First-principles data

Formula  Symmetry  Method  Calculated energy band gap [eV]  lab value
SrPdCl6  No. 166  r²SCAN+rVV10  0.9  -
ZnAlPS  No. 160  r2SCAN  2.6  -
cadmium diarsenide  No. 98  DD-RSH-CAM with spin-orbit coupling  0.9  band gap 1.0 eV (tetragonal)
CsBaAs  No. 129  G0W0 with spin-orbit coupling  1.8  -
RbSbO2  C2/c  G0W0 with spin-orbit coupling  4.2  -
NaZr2N3  No. 8  HSE06  1.9  -
hexagonal SrNiO3  P63/mmc  r²SCAN+U+rVV10  1.7  -
Ca2AlTaO6  No. 148  r2SCAN  4.7  -